Computed values

We ran r2SCAN+rVV10 on scheelite-type YAsO4(001) and found that its ionization energy is 7.70 eV.
When A15 AuTa3(111) is calculated with r²SCAN (remark: on (111), nearest to Au), the r2SCAN final-state (FS) energy of H2 split into neighbouring adsorbates is -0.51 eV.
We ran r2SCAN+rVV10 on Cs8Cu16AuV7Se32 [P1] and found that its shear modulus of elasticity is 10 GPa and its modulus of elasticity is 25 GPa.
We ran r²SCAN on AlYN2 [Pmc21] and found that its ΔE_f is -1.56 eV atom⁻¹.
When Ti3Ge [P42/n] (non-spin-polarized) is calculated with r2SCAN+rVV10, the ΔE_f is -0.50 eV atom⁻¹.
When Be2La2GeO7 [P-421m] is calculated with an estimate of Ce³⁺'s light (r2SCAN+U ΔSCF and a learned potential's force constants, scaled to measurement), the predicted energy of the 5d–4f luminescence of Ce³⁺ is 3.37 eV.
We ran r²SCAN on Hg3MgS4 [P-43m] and found that its shear modulus of elasticity is 16 GPa and its modulus of elasticity is 43 GPa.
When ZnCd4Te5(01-120) [R3m] is calculated with r2SCAN+rVV10, the electron affinity (semilocal DFT) is 4.28 eV and the semilocal ionization energy is 5.43 eV.
We ran r2SCAN+rVV10 on AlZr3N4 [Pm-3m] and found that its magnetic moment per atom is 0.00 μ_B/atom.
We ran r²SCAN on PbCsIBr2 [Pnma] and found that its magnetic moment per atom is 0.00 μ_B/atom.
When Hf5Ge3 [P63/mcm] is calculated with PBEsol, the mean specific surface energy of the Wulff polyhedron is 2.04 J/m^2, the dominant facet family's share of the equilibrium crystal shape (ECS) area is 32 %, the flatness of the equilibrium crystal habit is 1.105, the elongation of the equilibrium crystal habit is 1, the ECS sphericity is 0.96 and the E_f of a 5 nm nanoparticle is -0.454 eV atom⁻¹.
We ran r²SCAN on SrNb15N20 [Cm] and found that its ρ is 6.94 g/cc, its signed distance to the hull of all other phases (positive above) is 105 meV per atom, its cohesive energy is 6.53 eV atom⁻¹ and its N(E_F) is 0.18 per eV per atom.